First-principles data

Crystal; Case; Theory; Remark; Result
amorphous In-Ga mixed oxide with a molar In-to-Ga ratio of 1:5; "Ga atom (bonded to 5 O; 2.45 Å from the defect) at interstitial H (charge +1; as a hydroxyl; nearest metals Ga at 2.3 Å, Ga at 2.5 Å, In at 2.8 Å, Ga at 2.8 Å and In at 3.3 Å)"; LAK on r2SCAN geometries; "such values missed their lab check; a learned potential made the glass; includes a lasting rearrangement of the glass"; ⁷¹Ga C_Q 18.7 MHz
amorphous In-Ga mixed oxide with a molar In-to-Ga ratio of 2:1; Ga atom (bonded to 4 O at 1.84 to 1.90 Å), defect-free, quenched sample 6; DFT-r2SCAN; "such values missed their lab check; a learned potential made the glass"; "⁷¹Ga C_Q 22.0 MHz; EFG asymmetry parameter η 0.16"
amorphous In-Ga-Zn oxide (In:Ga:Zn = 4:1:1); "Ga atom (bonded to 4 O; 2.81 Å from the defect) at interstitial H (charge +1; as a hydroxyl; nearest metals In at 2.4 Å, In at 2.6 Å, In at 2.7 Å, Ga at 2.8 Å and Ga at 2.8 Å)"; DFT-r2SCAN; "such values missed their lab check; a learned potential made the glass; includes a lasting rearrangement of the glass"; "⁷¹Ga C_Q -29.4 MHz; EFG asymmetry parameter η 0.23"
amorphous oxide with a metal composition of In:Ga:Zn = 3:1:2; "Ga atom (bonded to 4 O; 3.72 Å from the defect) at interstitial H (charge -1; as H on metal; nearest metals Zn at 1.6 Å, Zn at 1.8 Å, Zn at 3.0 Å, Zn at 3.6 Å and Ga at 3.7 Å)"; LAK on r2SCAN geometries; "such values missed their lab check; a learned potential made the glass; usually not the lowest form at this charge; includes a lasting rearrangement of the glass"; ⁷¹Ga C_Q 24.4 MHz
amorphous oxide with a metal composition of In:Ga:Zn = 1:3:2; "Ga atom (with a share of the trapped electrons; neighbours O at 1.86, 1.90, 1.91 and 2.10 Å; nearest metal In at 2.74 Å; 1.76 Å from the defect) at an O vacancy (charge 0; the missing O was bonded to 1 In and 2 Ga; nearest metals Ga at 1.8 Å, In at 1.8 Å, Ga at 2.8 Å, Ga at 3.3 Å and Zn at 3.3 Å)"; LAK on r2SCAN geometries; "such values missed their lab check; a learned potential made the glass"; "⁷¹Ga C_Q 20.9 MHz; EFG asymmetry parameter η 0.85"
amorphous Ga-Zn mixed oxide with a molar Ga-to-Zn ratio of 2:1; "Ga atom (bonded to 4 O; 3.55 Å from the defect) at an O vacancy holding one H (charge +1; as H on metal; the missing O was bonded to 2 Ga and 1 Zn; nearest metals Ga at 1.7 Å, Zn at 2.0 Å, Ga at 2.5 Å, Zn at 2.9 Å and Ga at 3.1 Å)"; LAK on r2SCAN geometries; "such values missed their lab check; a learned potential made the glass; includes a lasting rearrangement of the glass"; ⁷¹Ga C_Q 10.9 MHz
amorphous Ga-Zn mixed oxide with a molar Ga-to-Zn ratio of 5:1; "Ga atom (with a share of the trapped electrons; neighbours O at 1.93, 1.95 and 1.97 Å; nearest metal Zn at 2.60 Å; 1.29 Å from the defect) at an O vacancy (charge 0; the missing O was bonded to 2 Ga and 1 Zn; nearest metals Ga at 1.3 Å, Zn at 1.8 Å, Ga at 2.4 Å, Ga at 2.9 Å and Zn at 3.5 Å)"; HSE06 on r2SCAN geometries; "such values missed their lab check; a learned potential made the glass"; "⁷¹Ga C_Q -30.1 MHz; EFG asymmetry parameter η 0.19"
amorphous In-Ga mixed oxide with a molar In-to-Ga ratio of 1:2; Ga atom (bonded to 5 O at 1.85 to 2.11 Å) (the higher in coupling of 2 such), defect-free, quenched sample 3; DFT-r2SCAN; "such values missed their lab check; a learned potential made the glass"; "⁷¹Ga C_Q 24.6 MHz; EFG asymmetry parameter η 0.71"
amorphous oxide with a metal composition of In:Ga:Zn = 2:3:1; "Ga atom (bonded to 4 O; 3.15 Å from the defect) at an O vacancy (charge 0; the missing O was bonded to 3 In; nearest metals In at 1.4 Å, In at 2.1 Å, In at 2.2 Å, Ga at 3.1 Å and Zn at 3.3 Å)"; LAK on r2SCAN geometries; "such values missed their lab check; a learned potential made the glass"; ⁷¹Ga C_Q -14.5 MHz
amorphous oxide with a metal composition of In:Ga:Zn = 1:4:1; "Ga atom (bonded to 6 O; 4.00 Å from the defect) at interstitial H (charge -1; as a hydroxyl; nearest metals Ga at 2.4 Å, Ga at 2.6 Å, Zn at 2.7 Å, Ga at 2.8 Å and In at 3.0 Å)"; DFT-r2SCAN; "such values missed their lab check; a learned potential made the glass; it may ionize in a larger cell; metals trap two of the electrons, and in HSE06 such forms are almost never as stable as charge +1"; "⁷¹Ga C_Q 9.2 MHz; EFG asymmetry parameter η 0.82"
amorphous oxide with a metal composition of In:Ga:Zn = 1:2:1; "Ga atom (bonded to 4 O; 3.88 Å from the defect) at interstitial H (charge -1; as H on metal; nearest metals In at 1.7 Å, Ga at 2.5 Å, Ga at 3.1 Å, Ga at 3.1 Å and In at 3.2 Å)"; HSE06 on r2SCAN geometries; "such values missed their lab check; a learned potential made the glass; usually not the lowest form at this charge"; ⁷¹Ga C_Q 10.5 MHz
amorphous-phase Ga₂O₃; "Ga atom (bonded to 4 O; to 5 O without the defect; 2.46 Å from the defect) at interstitial H (charge -1; as H on metal; nearest metals Ga at 1.5 Å, Ga at 2.5 Å, Ga at 2.8 Å, Ga at 3.0 Å and Ga at 3.2 Å)"; HSE06 on r2SCAN geometries; "such values missed their lab check; a learned potential made the glass; usually not the lowest form at this charge; includes a lasting rearrangement of the glass"; ⁷¹Ga C_Q 18.7 MHz
amorphous oxide with a metal composition of In:Ga:Zn = 3:2:1; "Ga atom (neighbours O at 1.85, 1.85, 1.86 and 1.89 Å; nearest metal Ga at 3.21 Å; 2.63 Å from the defect) at interstitial H (charge +1; as a hydroxyl; nearest metals Zn at 2.4 Å, In at 2.5 Å, Zn at 2.5 Å, Ga at 2.6 Å and Zn at 2.7 Å)"; LAK on r2SCAN geometries; "such values missed their lab check; a learned potential made the glass"; "⁷¹Ga C_Q 12.4 MHz; EFG asymmetry parameter η 0.30"
amorphous Ga-Zn oxide (Ga:Zn = 1:1); "Ga atom (bonded to 4 O; 3.72 Å from the defect) at interstitial H (charge +1; as a hydroxyl; nearest metals Ga at 2.4 Å, Zn at 2.6 Å, Zn at 2.6 Å, Ga at 2.6 Å and Zn at 2.7 Å)"; DFT-r2SCAN; "such values missed their lab check; a learned potential made the glass"; "⁷¹Ga C_Q -16.8 MHz; EFG asymmetry parameter η 0.46"
amorphous In-Ga mixed oxide with a molar In-to-Ga ratio of 1:1; "Ga atom (bonded to 4 O; to 5 O without the defect; 3.35 Å from the defect) at interstitial H (charge -1; as H on metal; nearest metals In at 1.8 Å, In at 2.1 Å, In at 3.1 Å, Ga at 3.3 Å and Ga at 3.3 Å)"; HSE06 on r2SCAN geometries; "such values missed their lab check; a learned potential made the glass; usually not the lowest form at this charge; includes a lasting rearrangement of the glass"; ⁷¹Ga C_Q -15.7 MHz
amorphous In-Ga mixed oxide with a molar In-to-Ga ratio of 3:1; Ga atom (bonded to 4 O at 1.83 to 1.93 Å), defect-free, quenched sample 7; DFT-r2SCAN; "such values missed their lab check; a learned potential made the glass; the sign means little, as η is near 1"; "⁷¹Ga C_Q -17.2 MHz; EFG asymmetry parameter η 0.96"
amorphous Ga-Zn mixed oxide with a molar Ga-to-Zn ratio of 1:2; "Ga atom (bonded to 4 O; 2.99 Å from the defect) at an O vacancy holding one H (charge +1; as H on metal; the missing O was bonded to 1 Ga and 2 Zn; nearest metals Ga at 1.7 Å, Zn at 2.0 Å, Zn at 2.1 Å, Ga at 3.0 Å and Zn at 3.4 Å)"; DFT-r2SCAN; "such values missed their lab check; a learned potential made the glass"; "⁷¹Ga C_Q 7.9 MHz; EFG asymmetry parameter η 0.81"
amorphous oxide with a metal composition of In:Ga:Zn = 1:1:2; "Ga atom (bonded to 4 O; 3.25 Å from the defect) at an O vacancy holding two H (charge 0; as two H on metals; the missing O was bonded to 2 In and 2 Zn; nearest metals Zn at 1.8 Å, In at 2.2 Å, In at 2.4 Å, Zn at 2.6 Å and Ga at 3.3 Å)"; DFT-r2SCAN; "such values missed their lab check; a learned potential made the glass"; "⁷¹Ga C_Q 15.1 MHz; EFG asymmetry parameter η 0.48"
amorphous In-Ga-Zn oxide (In:Ga:Zn = 3:1:1); "Ga atom (bonded to 4 O; 3.70 Å from the defect) at interstitial H (charge -1; as H on metal; nearest metals Zn at 1.6 Å, In at 2.3 Å, In at 2.6 Å, Zn at 3.7 Å and Ga at 3.7 Å)"; DFT-r2SCAN; "such values missed their lab check; a learned potential made the glass; usually not the lowest form at this charge; includes a lasting rearrangement of the glass"; "⁷¹Ga C_Q -8.6 MHz; EFG asymmetry parameter η 0.67"